First-principles data

[DFT-r2SCAN] ReOs₃ [#194], single copper impurity atom: heat of solution of Cu = 1.17 eV, heat of solution of Cu at saturation = 1.17 eV, change of volume by one atom of Cu = -1.7 Å³, excess of the heat at saturation over that from the element = 0.00 eV
[DFT-PBEsol] WC-type niobium nitride, single copper impurity atom: heat of solution of Cu = 2.38 eV, heat of solution of Cu at saturation = 2.38 eV, change of volume by one atom of Cu = -2.1 Å³, excess of the heat at saturation over that from the element = 0.00 eV